Simulation summary

Crystal & Space group & experimental value & Functional & Formation energy [eV/atom] \\
\hline
SrI$_{2}$·H$_{2}$O & Pnma, no. 62 & formation enthalpy = -212.2 kcal/mol for SrI2(H2O)1 (single crystal, 298 K) & r²SCAN+rVV10 & -1.56 \\
Li$_{3}$PS$_{4}$ & Pmc2$_{1}$, no. 26 & - & DFT-r2SCAN & -1.07 \\
Na$_{2}$HgMoF$_{4}$ & I4/m, no. 87 & - & r²SCAN+U & -2.27 \\
Au$_{2}$AsS$_{2}$ & C2/m, no. 12 & - & r²SCAN+rVV10 & -0.09 \\